RPBE//rev-vdW-DF2 predicts that the reaction CHNH2* → NH2* + CH* on Sc/Si-terminated ScSi(010) (axes c < a < b) has an energy barrier for the surface reaction from the adsorbed initial state of 0.53 eV.
transition-state theory on r2SCAN+rVV10 gives a Pb adatom on W(100) (remark: this method missed its lab check on barriers; the slab's magnetism may be an artefact) an adatom hop rate per path along the second-easiest diffusion direction at 25 °C of 8.6e-09 s⁻¹, an adatom hop rate per path along the second-easiest diffusion direction at 100 °C of 0.00012 s⁻¹, an adatom hop rate per path along the second-easiest diffusion direction at 250 °C of 5.8 s⁻¹ and an adatom hop rate per path along the second-easiest diffusion direction at 400 °C of 2400 s⁻¹.
binary-encounter-Bethe (BEB) theory on G0W0 levels//ωB97X-D3(BJ) gives gaseous PtBr4 (name: platinum tetrabromide) (remark: not checked against measurements; a ground state's spin is unsure) a total electron-impact ionization cross section Q_ion(70 eV) of 23.5 Å², a total electron-impact ionization cross section Q_ion(100 eV) of 22.1 Å², a total electron-impact ionization cross section Q_ion(200 eV) of 16.8 Å², a total electron-impact ionization cross section Q_ion(500 eV) of 9.58 Å² and a total electron-impact ionization cross section Q_ion(1000 eV) of 5.73 Å².
optB88-vdW//rev-vdW-DF2 gives SiHF3(ads) → SiHF2(ads) + F(ads) on HfSi(210) (Si termination, b < c < a setting) (remark: the same calculation in rev-vdW-DF2 missed its lab check) an energy barrier for the surface reaction from the adsorbed initial state of 0.19 eV and a transition-state level on the energy profile, with the gas-phase reactant as zero of -0.84 eV.
r2SCAN predicts that tungsten interstitial in hydrogenated SiCN glass, 21 at.% hydrogen (charge +2, mean over cells' lowest sites) (remark: the glass is a bond-switching model; the guest binds to a flaw of the glass in some cells) has a net Bader charge of W of 1.96 e and a total magnetisation of 0.0 Bohr magnetons.
LDA predicts that antipolar orthorhombic (Pbca) Hf0.5Zr0.5O2 with Ba on 3.12% of the cation sites and compensating vacancies on 1.56% of the O sites (clamped to the polar phase's (001) plane at -1% biaxial strain, in its own lowest orientation, one quasi-random Zr16Hf15BaO63 cell) (remark: not checked against measurements) has a film energy relative to the polar orthorhombic phase (Pca2_1) film of -19.9 meV per formula unit.
rev-vdW-DF2 predicts that Al(CH3CH(CH2)CH3)3 adsorbed on Al/Ni-terminated NiAl(110) precovered with 6.1 Cl per nm² (1.64 nm² cell) (remark: the layer rearranges into a higher form than its reference, and a lower one may exist; an adsorbed state may be short-lived; it may split as it lands; the search may have missed a lower arrangement of the layer) has a total net Bader charge summed over the adsorbate atoms of 0.11 e, an adsorption-induced work function shift Δφ of -0.02 eV and a highest harmonic wavenumber of the adsorbate of 3011 cm-1.
HSE06 predicts that F_O–Mg_Al in alpha-aluminium oxide (charge +1, spin 1/2, about C1 symmetry, nucleus: O with 3 Al at 1.88 to 2.08 Å and 1 Mg at 2.22 Å, with the most spin) (remark: HSE06, which gave the structure, may spread the hole too far) has a local p-channel spin population (PAW-sphere projection) of 0.579 electrons.
transition-state theory on r2SCAN+rVV10 predicts that W/Mg(0001) (single adatom, B step, triangular microfacet) (remark: this method missed its lab check on barriers; the search for paths was incomplete; the adatom is metastable, as it's lower once it enters or rearranges the surface; a saddle lies slightly off the traced path; functionals disagree on its spin; the prefactor is assumed, and may be tenfold off) has a hop frequency per pathway along the bottom of the step at 25 °C of 3e+09 s⁻¹, a hop frequency per pathway along the bottom of the step at 100 °C of 1e+10 s⁻¹ and a hop frequency per pathway along the bottom of the step at 250 °C of 3.9e+10 s⁻¹.
RPBE-D3//r2SCAN+rVV10 predicts that Sn(NMe2)4 adsorbed on hydroxylated rutile SnO2(110), with 4.7 terminal OH and 4.7 bridging OH per nm² (coverage 0.78 per nm², intact) (remark: not checked against measurements; depends on the slab's thickness; at best metastable, as a reacted form is lower in r2SCAN+rVV10) has an E_slab+ads − E_slab − E_ads,free of -0.93 eV.
PBEsol gives an adsorbed W_5 cluster on the clean (001) surface of C54-type TiSi2 (lowest form found, unreacted with the surface) (remark: the same calculation in r2SCAN+rVV10 missed its lab check; rests on an intact structure that is metastable against reacting with the surface; the thin slab distorts; the surface is metastable, as it has a lower form) an E_b = [n E_adatom/slab − E_cluster/slab − (n − 1) E_slab]/n of 1.42 eV, an E_(N−1) + E_1 − E_N (adsorbed clusters and isolated adatom) of 1.62 eV, an energy per atom above the bulk-metal reference of 1.71 eV, an E_b = (E_slab + n E_atom − E_cluster/slab)/n of 7.44 eV and a ΔE of fission into supported clusters of size 3 and 2 of 2.49 eV.
r2SCAN on HSE06 geometries gives the Hg_Si defect in beta-trisilicon tetranitride (charge +1, spin 3/2, about C1 symmetry, nucleus: N with 2 Si at 1.71 Å and 1 Hg at 2.15 Å, 3.19 Å from the atom with the most spin) (remark: the ground state is unsure) a ¹⁴N NQCC of 3.44 MHz and a Voronoi spin population of the atom of 0.516 electrons.
HSE06 predicts that a Ga dangling bond with three As back-bonds plus an added F atom near the interface between HfO2 and GaAs(110) (0.9 Å into the GaAs from interface 1, the upper (110) face of GaAs against HfO2) (remark: one site in one model; shallow levels aren't counted; a lower structure may be missing; the passivant also bonds to other atoms) has a charge state with the lowest formation energy at every Fermi level in the GaAs gap of 0.00 e.
r2SCAN on r2SCAN+rVV10 geometries gives a C atom (in C4H10Ga; bonded to 3 H and C; 3.0 Å above the adsorbate-free surface's top heavy atom) of reacted GaEt3 (split into C4H10Ga (on O) and C2H5 (on Ga)) on clean (010) surface of β-Ga2O3 (coverage 0.73 per nm²) (remark: the surface is metastable, as it has a lower form; other products may be lower) a ground-state partial charge on C from Bader analysis of 0.04 e, a Q_Bader of C (final state, incl. core-hole charge) of -1.11 e and a Bader electrons gained by the adsorbate upon core-hole creation (overestimates the charge transfer) of 0.15.
PBEsol on HSE06 geometries predicts that the Mn_i defect in zinc-blende SiGe [F-43m] (an ordered alloy, charge +2, spin 5/2, about Td symmetry, nucleus: Mn with 4 Si at 2.51 to 2.52 Å and 6 Ge at 2.83 Å, part of the defect and with the most spin) (remark: not checked against measurements) has a ⁵⁵Mn quadrupole coupling constant C_Q of 0.00 MHz.
r2SCAN predicts that V_O near the a-SiO2/β-Ga2O3(-201) interface (1.0 Å into the β-Ga2O3 from interface 1, at a site bonded to 3 Ga + 1 Si) (remark: one site in one model; not converged with the cell's size; the same calculation in HSE06 missed its lab check) has a (+2/0) charge transition level above the VBM of β-Ga2O3 of 2.79 eV.
r2SCAN molecular dynamics gives one impact of a neutral 5 eV H atom on F-terminated Si(100)-(2×1) (one F per dimer atom) (incident along the normal, aimed at a point 0.1 Å from the highest Si atom, on a line that passes 0.59 Å from F 1.5 Å above the top and 0.10 Å from Si at the top, slab at 0 K, depths below the host's highest atom, negative above it) (remark: the total energy wasn't well conserved; one trajectory, not a mean) a projectile kinetic energy E_k at time 13.9 fs of 4.47 eV, a projectile kinetic energy E_k at time 16.7 fs of 1.32 eV, a projectile kinetic energy E_k at time 30.9 fs of 3.44 eV, a projectile kinetic energy E_k at time 47.2 fs of 4.07 eV, a projectile kinetic energy E_k at time 66.8 fs of 3.29 eV and a projectile kinetic energy E_k at time 86.2 fs of 3.00 eV.
r2SCAN gives Al substituting for Si at the (211) twin boundary in C11b WSi2 (substituting on the most compressed Si site, one solute atom per 0.85 nm²) (remark: not checked against measurements) an E_seg vs. substitutional solute in bulk WSi2 (E_seg < 0: segregation favored) of 0.38 eV.
ωB97M-V/SMD//B3LYP-D4 predicts that the OH⁻ cleavage TS of the Ti-O bond of the TiO2 cluster model Ti(OH)F2-OTi(OH)3 in aqueous solution (3 further explicit waters, etchant at 1 mol/L, hydrolysis; at this point: Ti-O breaks) has a Wiberg index of the scissile Ti–O bond to the leaving group of 0.06, a partial charge on the central Ti from IAO population analysis of 1.45 e and a leaving-oxygen IAO charge of -0.85 e.
DD-PBE0 on HSE06 geometries gives the Cr_Zr defect in monoclinic zirconium oxide (charge -1, spin 3/2, about C1 symmetry, nucleus: O with 3 Zr at 2.08 to 2.14 Å, 2.79 Å from the atom with the most spin) a ¹⁷O A_iso of -2.94 MHz, an anisotropic part b of the ¹⁷O hyperfine interaction (A∥ = a_iso + 2b) of -0.99 MHz, a quadrupolar coupling constant χ of oxygen-17 of 1.94 MHz and a Voronoi spin population of the atom of 0.014 electrons.
r2SCAN ΔSCF on r2SCAN+rVV10 geometries gives a Cl atom (bonded to 3 Co of the surface) of the adsorbed product of the step TaCl5 → TaCl4* + Cl* on bare Co(0001) (coverage 1.19 per nm²) (remark: its lab check passed, but had no case like this; the product may have lower forms) an E_B(Cl 2p3/2) (E_F = 0, calibrated to one experimental line) of 198.63 eV.
r2SCAN+rVV10 predicts that a polar o-phase (Pca21) Hf0.5Zr0.5O2 (001) film with 6 layers of metal ions and vacuum on both sides (polar axis c, Hf and Zr in alternate planes, 1×2 cell, with 2 × (OH⁻ added on the positive face and H⁺ added on the negative face), doped with 1 La for Hf and 1 F for O per 53 Å² cell, dopants in the outermost cation layer at the polarization's positive face) (remark: not checked against measurements) has an avg. effective CN of La of 5.2, an average bond length around lanthanum of 2.406 angstrom, a mean QTAIM charge of La of 2.19 e, a mean cation coordination number of F of 3, an average bond length around fluorine of 2.550 angstrom and a mean QTAIM charge of F of -0.80 e.
binary-encounter-Bethe (BEB) theory on G0W0 levels//ωB97X-D3(BJ) predicts that gaseous OF2 (name: oxygen difluoride) (remark: not checked against measurements) has a total electron-impact ionization cross section Q_ion(200 eV) of 3.79 Å², a total electron-impact ionization cross section Q_ion(500 eV) of 2.56 Å² and a total electron-impact ionization cross section Q_ion(1000 eV) of 1.64 Å².
ωB97M-V/SMD//B3LYP-D4 gives the aqueous cleavage of the Mo-O bond of MoO2(OH)-OMoO2OH (a cluster model of MoO3) by OH⁻ (1 further explicit water, etchant at 1 mol/L, hydrolysis) (remark: this method missed its lab check; the metal has fewer neighbors than in many solids, so may react far more easily than its film; the metal may hold too few waters; with so few waters the barrier may be far off; ωB97M-V's barriers on metals are below measured ones; forms with a further bridge, which can be much lower, were left out) a ΔG‡ at 25 °C (maximum rise in G from the reactants or any prior minimum) of 11.5 kJ/mol and a log10(k_Eyring/s⁻¹) per bond at 25 °C with 1 mol/L etchant of 10.8.